Simulation summary

| Formula | Symmetry | Functional | Remark | Formation energy [eV per atom] |
|---|---|---|---|---|
| TaCoRh₂ | #123 | RPA@PBEsol | doubtful: it includes the strain energy of another functional's geometry | -0.45 |
| manganese tantalate | #12 | PBEsol | - | -2.51 |
| PbB2GeO6 | R-3 | HSE06 | - | -2.00 |
| CdSnSe | P3m1 | r²SCAN+SOC | - | -0.21 |
| ZrTiAg | #129 | MACE-MPA-0 (machine-learned potential) | - | -0.06 |
| FeHfF6 | R-3m | MS-PBEl | doubtful: it includes the strain energy of another functional's geometry | -3.04 |
| NbZr₂TiN₄ | #25 | GAM | - | -0.84 |
| CoAl₂ | #225 | HSE06 | - | -0.08 |
| HfMoB₂ | #38 | HSE06 | - | -0.79 |
| Zr₂PdZn | #123 | PBEsol | - | -0.45 |
| ZnHgSn₂P₃Sb | #1 | r²SCAN | - | -0.09 |
| Ti₆GaSi | #200 | HSE06 | - | -0.35 |
| LaLuCN₂O₂ | #156 | SevenNet-l3i5 (machine-learned potential) | - | -2.18 |
| HfTi3P4 | Pm-3m | r²SCAN-L | - | -1.17 |
| B₃Al₂As₄Sb | #160 | PBEsol | - | 0.06 |
| BAl₄PSb₄ | #160 | optB88-vdW | doubtful: it includes the strain energy of another functional's geometry | -0.09 |
| Zr₄CuZn | #123 | LDA | doubtful: it includes the strain energy of another functional's geometry | -0.13 |
| Mg2Ni4AsP3 | Amm2 | PET-OMat-S (machine-learned potential) | - | -0.48 |
| Ba₂MgSb₂ | #164 | PET-MAD-S 1.6 (machine-learned potential) | - | -0.85 |
| TiSi₂C₃ | #156 | SCAN | - | -0.27 |
| MgZnY | P-62m | r²SCAN-L | - | -0.11 |
| MgLaCoAl₂ | #123 | LDA | - | -0.38 |
| AuB | #164 | r²SCAN | - | 0.47 |
| InAl₇N₅P₃ | #6 | MACE-MPA-0 (machine-learned potential) | - | -0.77 |